Calculations on TaW2MoN4 (P-3m1, No. 164) ((0001) biaxial strain, ε = -1.6%) with r2SCAN yield a N(E) within ~0.2 eV of EF of 0.397 states/eV per atom and a direction-averaged in-plane stress σip (positive for tension) of -12.49 GPa.